compound, space group, system, theory, remark, result
AgCu2TaSe4, P-42m, "(100) surface, ending in half a plane of Cu over 2 Se", r²SCAN+rVV10, -, E_surf 0.6 J m⁻²
Hf2Ga, I4/mcm, dilute Si solute, r²SCAN, it replaces Ga, ΔH_soln (at solute saturation) 0.00 eV; change in volume on solute incorporation -3.1 Å³ per solute atom
tetragonal CoPd₃(102), P4/mmm, "outermost layer Pd, subsurface CoPd", r²SCAN, -, E_surf 1.6 J m⁻²
monoclinic AgCuO₂, C2/m, "Cl_{O} defect, in equilibrium with the phases into which the crystal would decompose", r²SCAN with HSE06 band edges, -, charge-state +1 formation energy (E_F at the VB maximum) 1.18 eV; charge-state 0 formation energy (E_F at the VB maximum) 1.73 eV; charge-state -1 formation energy (E_F at the VB maximum) 3.12 eV
tetragonal SrBiSe₂F(111), P4/nmm, "outermost layer half a plane of F, subsurface Se, from the bulk band edges", HSE06, -, ionization potential (IP) 5.3 eV
MgCdTeSe, R3m, "Te on Se's site, in the growth that favours it most", r²SCAN+rVV10 with HSE06 band edges, "Its formation energy is below zero at every Fermi level, so either the crystal takes up this defect in bulk, or a competing phase that would limit it isn't listed", charge-state 0 formation energy (E_F at the VB maximum) -0.35 eV
ZnAlAsS, R3m, S vacancy, DD-RSH-CAM, further charges may be stable, (0/2+) charge transition level above the VBM 0.97 eV; (0/2+) charge transition level below the CBM 1.67 eV; (2-/0) charge transition level above the VBM 2.19 eV; (2-/0) charge transition level below the CBM 0.46 eV
VS, Cmcm, "(100) surface, ending in S over V, from the bulk band edges", HSE06, -, electron affinity 3.0 eV
tetragonal In₂Te₃, I4₁md, "Sb_{Te} defect, site 8b at 0 0.24 0.23", r²SCAN+rVV10 with HSE06 band edges, -, (0/1+) charge transition level above the VBM 0.37 eV; (0/1+) charge transition level below the CBM 1.55 eV; (1-/0) charge transition level above the VBM 0.58 eV; (1-/0) charge transition level below the CBM 1.33 eV
orthorhombic Mn₃SiO₄F₂(010), Pnma, "outermost layer Mn, subsurface F, from the bulk band edges", HSE06, -, electron affinity 1.8 eV
orthorhombic HfO₂, Pca2₁, Si_{Hf}-Al_{Hf} associate, HSE06, -, "binding energy of the complex ((Al_{Hf}–Si_{Hf})[0] formed from Al_{Hf}[0] + Si_{Hf}[0], isolated defects minus complex) 0.69 eV; binding energy of the complex ((Al_{Hf}–Si_{Hf})[1-] formed from Al_{Hf}[1-] + Si_{Hf}[0], isolated defects minus complex) 0.72 eV; binding energy of the complex ((Al_{Hf}–Si_{Hf})[3-] formed from Al_{Hf}[1-] + Si_{Hf}[2-], isolated defects minus complex) 0.38 eV"
Ba2NiIrIn4, Amm2, "(001) surface, ending in half a plane of Ba over 2 In", r²SCAN, -, workfunction 2.6 eV
trigonal Fe₅Si(0001), P3̄m1, "outermost layer half a plane of Fe, subsurface Si", r²SCAN, -, workfunction 4.1 eV
tetragonal MgHg₂CdTe₄(001), I4̄2m, "outermost layer half a plane of Hg, subsurface 2 Te", r²SCAN+rVV10, -, half the trace of the surface stress tensor (tensile positive) 0.2 N/m
monoclinic CaAl₂O₄, P2₁/m, "Ca diffusion via vacancies, ion charge: 2, path: the easiest", r²SCAN on a learned potential's paths, -, activation barrier for hopping 1.39 eV
AgMgGaSe3, Cm, "Ag vacancy, in the growth that favours it most", r²SCAN+rVV10 with HSE06 band edges, further charges may be stable, midgap formation energy 0.19 eV